[MS1] zinc blende HgSe, -2% biaxial strain in the (111) plane: energy relative to the unstrained cell = 6.364 meV/atom, mean in-plane stress, positive in tension = -1.690 GPa
[DFT (PBEsol)] rhombohedral BaGa (space group R-3m), -1.5% uniaxial strain along [11-20]: energy relative to the unstrained cell = 0.774 meV/atom, uniaxial stress, positive in tension = -0.579 GPa